Compound & Symmetry & Theory & Result \\
\hline
La$_6$GeSe$_4$ & Cmcm & r2SCAN+rVV10 & average Bader volume per La atom 26.1 Å^3; average Bader volume per Ge atom 39.3 Å^3; average Bader volume per Se atom 32.4 Å^3 \\
TaIrB & Pmma & r2SCAN meta-GGA & average Bader volume per Ta atom 11.8 Å^3; average Bader volume per Ir atom 16.9 Å^3; average Bader volume per B atom 8.5 Å^3 \\
CrMnIr$_6$ & P4/mmm & r2SCAN meta-GGA & average Bader volume per Cr atom 8.7 Å^3; average Bader volume per Mn atom 9.0 Å^3; average Bader volume per Ir atom 15.5 Å^3 \\
Fr$_3$IrF$_6$ & C2/m & r2SCAN meta-GGA & average Bader volume per Fr atom 39.5 Å^3; average Bader volume per Ir atom 14.0 Å^3; average Bader volume per F atom 15.9 Å^3 \\
Na$_4$Se$_3$S & P3m1 & r2SCAN meta-GGA & average Bader volume per Na atom 9.8 Å^3; average Bader volume per Se atom 39.9 Å^3; average Bader volume per S atom 36.5 Å^3 \\
CeP$_5$ & P2$_1$/m & r2SCAN meta-GGA & average Bader volume per Ce atom 20.9 Å^3; average Bader volume per P atom 21.2 Å^3 \\
LaGa5 & I4/mmm & r2SCAN meta-GGA & average Bader volume per La atom 23.3 Å^3; average Bader volume per Ga atom 19.8 Å^3 \\
KCo$_2$Cr$_3$S$_8$ & C2/m & r2SCAN meta-GGA & average Bader volume per K atom 20.5 Å^3; average Bader volume per Co atom 9.3 Å^3; average Bader volume per Cr atom 9.4 Å^3; average Bader volume per S atom 22.0 Å^3 \\
Y$_4$Ge$_2$N & I4/mmm & r2SCAN meta-GGA & average Bader volume per Y atom 16.6 Å^3; average Bader volume per Ge atom 39.2 Å^3; average Bader volume per N atom 14.8 Å^3 \\
SrSnS$_2$ & P2$_1$/c & r2SCAN+rVV10 & average Bader volume per Sr atom 19.0 Å^3; average Bader volume per Sn atom 24.7 Å^3; average Bader volume per S atom 30.2 Å^3 \\
Ag$_4$Mo$_5$O$_{17}$ & P$\bar{1}$ & r2SCAN meta-GGA & average Bader volume per Ag atom 18.7 Å^3; average Bader volume per Mo atom 9.4 Å^3; average Bader volume per O atom 14.0 Å^3 \\
La$_2$Ni$_3$Ga$_4$Al & P$\bar{4}$m2 & r2SCAN meta-GGA & average Bader volume per La atom 21.4 Å^3; average Bader volume per Ni atom 16.8 Å^3; average Bader volume per Ga atom 19.0 Å^3; average Bader volume per Al atom 11.2 Å^3 \\
Sr4Al5Ge6 & Cmc21 & r2SCAN meta-GGA & average Bader volume per Sr atom 19.3 Å^3; average Bader volume per Al atom 13.2 Å^3; average Bader volume per Ge atom 35.6 Å^3 \\
Sc6MoO12 & R-3 & r2SCAN meta-GGA & average Bader volume per Sc atom 8.5 Å^3; average Bader volume per Mo atom 8.4 Å^3; average Bader volume per O atom 13.0 Å^3 \\
Ti$_6$Rh$_2$N & P2$_1$/c & r2SCAN meta-GGA & average Bader volume per Ti atom 11.5 Å^3; average Bader volume per Rh atom 26.6 Å^3; average Bader volume per N atom 11.0 Å^3 \\
MoP$_4$O$_{12}$ & C2/c & r2SCAN+U & average Bader volume per Mo atom 10.7 Å^3; average Bader volume per P atom 2.9 Å^3; average Bader volume per O atom 16.1 Å^3 \\
Y$_2$Mg$_{15}$Zn$_2$ & R$\bar{3}$m & r2SCAN meta-GGA & average Bader volume per Y atom 23.2 Å^3; average Bader volume per Mg atom 12.4 Å^3; average Bader volume per Zn atom 32.9 Å^3 \\
Pd$_2$Ag$_6$Au & P4$_2$/mnm & r2SCAN meta-GGA & average Bader volume per Pd atom 16.9 Å^3; average Bader volume per Ag atom 16.2 Å^3; average Bader volume per Au atom 18.8 Å^3 \\
Ca$_{12}$Au$_5$N$_2$ & C2/m & r2SCAN meta-GGA & average Bader volume per Ca atom 17.1 Å^3; average Bader volume per Au atom 55.5 Å^3; average Bader volume per N atom 23.5 Å^3 \\
BaP$_2$S$_6$ & C2/c & r2SCAN+rVV10 & average Bader volume per Ba atom 28.9 Å^3; average Bader volume per P atom 10.2 Å^3; average Bader volume per S atom 29.9 Å^3 \\
FrAgCl4 & C2/c & r2SCAN+rVV10 & average Bader volume per Fr atom 40.6 Å^3; average Bader volume per Ag atom 16.5 Å^3; average Bader volume per Cl atom 31.2 Å^3 \\
Ge$_2$SbO$_6$ & C2/c & r2SCAN meta-GGA & average Bader volume per Ge atom 7.8 Å^3; average Bader volume per Sb atom 12.5 Å^3; average Bader volume per O atom 15.9 Å^3 \\
Sr$_2$MnN$_3$ & Cmce & r2SCAN meta-GGA & average Bader volume per Sr atom 17.4 Å^3; average Bader volume per Mn atom 8.2 Å^3; average Bader volume per N atom 16.6 Å^3 \\
La$_4$Pd$_{12}$Ag & Im$\bar{3}$m & r2SCAN meta-GGA & average Bader volume per La atom 19.6 Å^3; average Bader volume per Pd atom 19.0 Å^3; average Bader volume per Ag atom 18.0 Å^3 \\